Computed values

1. NaTlBaCl6 (sodium thallium barium chloride) (space group P312): r2SCAN+rVV10 electron DOS effective mass 0.94 m₀, 300 K effective density of conduction-band states NC 2.3e+19 per cm³, E_CB2 − E_CB1 3.85 eV, valence-band hole effective mass 11 m₀, hole DOS effective mass 19 m₀, effective valence band density of states (300 K) 2e+21 per cm³
2. K3Y2PuS6 (potassium yttrium plutonium sulfide) (space group C2/m): r2SCAN+rVV10 electron DOS effective mass 13 m₀, 300 K effective density of conduction-band states NC 1.2e+21 per cm³, spacing of the two lowest conduction bands in the spin channel of the CBM 0.03 eV, separation between the spin-up and spin-down conduction band minima 0.47 eV, hole DOS effective mass 17 m₀, effective valence band density of states (300 K) 1.7e+21 per cm³
3. Lu2GeO5 (space group P21/c): r2SCAN electron DOS effective mass 0.43 m₀, 300 K effective density of conduction-band states NC 7e+18 per cm³, E_CB2 − E_CB1 1.49 eV, valence-band hole effective mass 3.9 m₀, hole DOS effective mass 8.5 m₀, effective valence band density of states (300 K) 6.2e+20 per cm³
4. Fr2In4O7 (francium indium oxide) (space group P-31m): r2SCAN electron DOS effective mass 0.22 m₀, 300 K effective density of conduction-band states NC 2.6e+18 per cm³, E_CB2 − E_CB1 3.27 eV, valence-band hole effective mass 1.6 m₀, hole DOS effective mass 5.7 m₀, effective valence band density of states (300 K) 3.5e+20 per cm³
5. Cs2CdSn (space group Cmcm): r2SCAN electron DOS effective mass 0.53 m₀, 300 K effective density of conduction-band states NC 9.8e+18 per cm³, E_CB2 − E_CB1 0.50 eV, valence-band hole effective mass 1.4 m₀, hole DOS effective mass 1.4 m₀, effective valence band density of states (300 K) 4e+19 per cm³
6. SrAgScSe3 (strontium silver scandium selenide) (space group C2/m): r2SCAN electron DOS effective mass 0.63 m₀, 300 K effective density of conduction-band states NC 1.2e+19 per cm³, E_CB2 − E_CB1 0.43 eV, valence-band hole effective mass 0.50 m₀, hole DOS effective mass 0.79 m₀, effective valence band density of states (300 K) 1.7e+19 per cm³
7. Sb3O(PO4)3 (space group P21/m): r2SCAN electron DOS effective mass 2.0 m₀, 300 K effective density of conduction-band states NC 7.3e+19 per cm³, E_CB2 − E_CB1 0.77 eV, valence-band hole effective mass 2.4 m₀, hole DOS effective mass 3.7 m₀, effective valence band density of states (300 K) 1.8e+20 per cm³
8. Sr2BiV3O11 (strontium bismuth vanadium oxide) (space group P-1): r2SCAN electron DOS effective mass 7.0 m₀, 300 K effective density of conduction-band states NC 4.6e+20 per cm³, E_CB2 − E_CB1 0.05 eV, valence-band hole effective mass 6.8 m₀, hole DOS effective mass 5.9 m₀, effective valence band density of states (300 K) 3.6e+20 per cm³
9. RbZrS2F (space group P21/m): r2SCAN+rVV10 electron DOS effective mass 3.1 m₀, 300 K effective density of conduction-band states NC 1.4e+20 per cm³, E_CB2 − E_CB1 0.27 eV, valence-band hole effective mass 0.71 m₀, hole DOS effective mass 2.7 m₀, effective valence band density of states (300 K) 1.1e+20 per cm³
10. Rb2CuGeCl5 (space group Cmc21): r2SCAN+rVV10 electron DOS effective mass 2.3 m₀, 300 K effective density of conduction-band states NC 8.8e+19 per cm³, E_CB2 − E_CB1 0.01 eV, valence-band hole effective mass 2.7 m₀, hole DOS effective mass 7.3 m₀, effective valence band density of states (300 K) 5e+20 per cm³
11. ZnZrO3 (space group R-3c): r2SCAN electron DOS effective mass 0.51 m₀, 300 K effective density of conduction-band states NC 9.1e+18 per cm³, E_CB2 − E_CB1 0.56 eV, valence-band hole effective mass 1.8 m₀, hole DOS effective mass 4.7 m₀, effective valence band density of states (300 K) 2.6e+20 per cm³
12. Ra2PuO2(PO4)2 (space group C2/m): r2SCAN electron DOS effective mass 9.9 m₀, 300 K effective density of conduction-band states NC 7.8e+20 per cm³, spacing of the two lowest conduction bands in the spin channel of the CBM 0.09 eV, separation between the spin-up and spin-down conduction band minima 0.33 eV, valence-band hole effective mass 11 m₀, hole DOS effective mass 7.6 m₀